Calculated properties

crystal  space group  theory  volume [Å³ per atom]
orthorhombic Cu5CoPd3Pt  Pmm2, #25  HSE06  13.3